r2SCAN meta-GGA predicts that SnGe (space group No. 12) (remark: metallic, and in good metals electrons carry most of the heat; the lattice part leaves out scattering by electrons, so may be too high) has a lowest zone-centre optic mode frequency (negative when imaginary) of 44.98 cm-1, a direction-averaged lattice contribution to the thermal conductivity at room temperature of 20.34 W m-1 K-1 and a directionally averaged lattice thermal conductivity at room temperature without isotope scattering of 21.70 W m-1 K-1.
SevenNet-l3i5 (machine-learned potential) predicts that BaCrNiAs2 (space group No. 119) (P = 8 GPa) (remark: doubtful: it relaxed to a cell whose proportions differ from the given one's by over 8%) has a lowest zone-centre optic mode frequency (negative when imaginary) of 90.30 cm-1.
PET-MAD-S 1.6 (machine-learned potential) predicts that Hf2N2Se (space group Immm) has a lowest zone-centre optic mode frequency (negative when imaginary) of 57.82 cm-1, a direction-averaged lattice contribution to the thermal conductivity at room temperature of 11.85 W m-1 K-1 and a directionally averaged lattice thermal conductivity at room temperature without isotope scattering of 12.16 W m-1 K-1.
HSE06 hybrid DFT predicts that BaCaOTe (space group P63mc) has a lowest zone-centre optic mode frequency (negative when imaginary) of 46.81 cm-1.
DFT (PBEsol) gives GdOBr (space group P4/nmm) a lowest zone-centre optic mode frequency (negative when imaginary) of -185.5 cm-1.
DFT (PBEsol) predicts that TiPdAl (space group P63/mmc) (-1% biaxial strain in the (0001) plane) has a lowest zone-centre optic mode frequency (negative when imaginary) of -41.35 cm-1.
PET-OMat-S (machine-learned potential) gives FeNbF6 (space group No. 225) a lowest zone-centre optic mode frequency (negative when imaginary) of 32.33 cm-1.
r2SCAN meta-GGA predicts that rhombohedral BiFeO3 (space group R3c) (-1% biaxial strain in the (10-10) plane) has a lowest zone-centre optic mode frequency (negative when imaginary) of 79.90 cm-1.
r2SCAN meta-GGA gives GaNbO4 (space group No. 82) (+2% strain along the [110] axis, no transverse cell relaxation) a lowest zone-centre optic mode frequency (negative when imaginary) of 76.58 cm-1, a mean electronic dielectric constant ε∞ of 2.356, an orientationally averaged refractive index in the long-wavelength limit of 1.535 and a double refraction (ne − no) of 0.009.
PET-OMat-S (machine-learned potential) gives BaSrAu2 (space group No. 123) a lowest zone-centre optic mode frequency (negative when imaginary) of 47.32 cm-1.
r2SCAN meta-GGA predicts that Sc3GeSe2 (space group No. 71) (+3% strain along the [100] axis, no transverse cell relaxation) has a lowest zone-centre optic mode frequency (negative when imaginary) of 112.5 cm-1.
DFT (PBEsol) gives BaMgPH (space group No. 186) (under biaxial strain of -3% in the (0001) plane) a lowest zone-centre optic mode frequency (negative when imaginary) of 67.68 cm-1, a mean electronic dielectric constant ε∞ of 7.254 and an orientationally averaged refractive index in the long-wavelength limit of 2.693.
r2SCAN meta-GGA gives RuSn2 (space group No. 140) (ε_biax = +2% in the (110) plane, all other strains zero) a lowest zone-centre optic mode frequency (negative when imaginary) of 69.26 cm-1.
SevenNet-l3i5 (machine-learned potential) gives sphalerite-type CdSe (+3% strain along the [110] axis, no transverse cell relaxation) a lowest zone-centre optic mode frequency (negative when imaginary) of 151.7 cm-1.
r²SCAN+rVV10 predicts that GeClBr (space group C2/m) (at 4 GPa) has a lowest zone-centre optic mode frequency (negative when imaginary) of 60.36 cm-1.
HSE06 hybrid DFT gives MgZrZn (space group No. 129) a lowest zone-centre optic mode frequency (negative when imaginary) of 82.77 cm-1.
PET-MAD-S 1.6 (machine-learned potential) predicts that Cu2Al2S3Te (space group C2) has a lowest zone-centre optic mode frequency (negative when imaginary) of 66.18 cm-1.
DFT (PBEsol) predicts that Cd7S2Se2Te3 (space group R3m) has a lowest zone-centre optic mode frequency (negative when imaginary) of 16.79 cm-1, a direction-averaged lattice contribution to the thermal conductivity at room temperature of 3.177 W m-1 K-1, a lattice thermal conductivity κ⊥ (normal to c) at room temperature of 3.217 W m-1 K-1, a lattice contribution to the c-axis thermal conductivity at room temperature of 3.097 W m-1 K-1 and a directionally averaged lattice thermal conductivity at room temperature without isotope scattering of 3.222 W m-1 K-1.
DFT (PBEsol) predicts that V5Pb (space group No. 65) has a lowest zone-centre optic mode frequency (negative when imaginary) of 110.5 cm-1.
PET-MAD-S 1.6+D3(BJ) (machine-learned potential) predicts that InTe (space group No. 164) has a lowest zone-centre optic mode frequency (negative when imaginary) of 32.86 cm-1.
DFT (PBEsol) predicts that Na2TlInI4 (space group No. 10) has a lowest zone-centre optic mode frequency (negative when imaginary) of 23.60 cm-1, a mean electronic dielectric constant ε∞ of 4.875 and an orientationally averaged refractive index in the long-wavelength limit of 2.208.
r2SCAN meta-GGA predicts that CeFeGe3 (space group I4mm) has a lowest zone-centre optic mode frequency (negative when imaginary) of 100.5 cm-1.
DFT (PBEsol) gives NaInO2 (space group No. 166) a lowest zone-centre optic mode frequency (negative when imaginary) of 145.6 cm-1, a mean electronic dielectric constant ε∞ of 3.960, an orientationally averaged refractive index in the long-wavelength limit of 1.990 and a double refraction (ne − no) of -0.242.
r2SCAN meta-GGA gives Sr2OPo (space group No. 129) (sheared by +3% between the [001] and [110] axes) a lowest zone-centre optic mode frequency (negative when imaginary) of 40.32 cm-1, a mean electronic dielectric constant ε∞ of 5.283 and an orientationally averaged refractive index in the long-wavelength limit of 2.299.
HSE06 hybrid DFT predicts that Cd2MgS2Te (space group I-4m2) has a lowest zone-centre optic mode frequency (negative when imaginary) of 42.30 cm-1.
PET-OMAD-S (machine-learned potential) predicts that LaAuPb (space group P63mc) has a lowest zone-centre optic mode frequency (negative when imaginary) of 51.54 cm-1.
PBE0 predicts that wurtzite GaN (space group P63mc) (+1% biaxial strain in the (10-10) plane) has a lowest zone-centre optic mode frequency (negative when imaginary) of 144.6 cm-1.
HSE06 hybrid DFT predicts that Hf3SnO8 (space group No. 12) has a lowest zone-centre optic mode frequency (negative when imaginary) of 85.37 cm-1.
PET-OMAD-S (machine-learned potential) gives Zr2MgIn (space group No. 47) a lowest zone-centre optic mode frequency (negative when imaginary) of 86.97 cm-1.
r2SCAN meta-GGA predicts that Pd2In3 (space group P-3m1) (-1.2% uniaxial strain along [0001]) has a lowest zone-centre optic mode frequency (negative when imaginary) of 89.87 cm-1.
PET-OMAD-S (machine-learned potential) gives RuPt2Al4 (space group R-3m) (-2% uniaxial strain along [0001]) a lowest zone-centre optic mode frequency (negative when imaginary) of 95.26 cm-1.
SOGGA predicts that hcp Cd (space group P63/mmc) (at 1.5 GPa) has a lowest zone-centre optic mode frequency (negative when imaginary) of 46.79 cm-1.